Calculated properties

- gaseous Os(OH)3⁺, triplet, cation of: trihydroxoosmium: r2SCAN-D4//ωB97X-D3(BJ) (remark: the singlet is spin-contaminated, so the true gap is probably about twice this) electronic energy of the singlet relative to the triplet 0.31 eV
- gaseous MoCpBr2⁻, triplet, anion of: dibromo(cyclopentadienyl)molybdenum: B2GP-PLYP-D3(BJ)//ωB97X-D3(BJ) (remark: the singlet is spin-contaminated, so the true gap may differ much) electronic energy of the singlet relative to the triplet 0.33 eV
- gaseous HfI⁻, triplet, anion of: hafnium monoiodide: PBE0-D3(BJ)//ωB97X-D3(BJ) (remark: the singlet is spin-contaminated, so the true gap is probably about twice this) electronic energy of the singlet relative to the triplet 0.25 eV
- gaseous NbOBr2⁻, triplet, anion of: dibromooxoniobium: ωB97M-V//ωB97X-D3(BJ) (remark: the singlet is spin-contaminated, so the true gap may differ much) electronic energy of the singlet relative to the triplet 0.17 eV